Calculated properties

Formula	Space group	Case	Functional	Result
rutile GeO2	P42/mnm	+2% uniaxial strain along [110], other dimensions held	LDA	strain energy per atom 5.587 meV atom⁻¹; uniaxial stress (tension positive) 9.465 GPa
monoclinic Nb2Ti2CN3	Pm	at the lattice parameters of Nb2W2CN3	r2SCAN+D3(BJ)-ATM	N(E) within ~0.2 eV of E_F 0.398 states/eV per atom; spin polarisation of the electronic states near the Fermi level 28.45 %; max. atomic spin moment m_s 0.515 μ_B
orthorhombic RhPtZnGa	Pmmm	-	PBEsol	bulk modulus B_0 207 GPa
In2Au4AsBi	Fmmm	on the lattice of In2Au4SbBi	AM05	calculated VBM–CBM gap 0.0 eV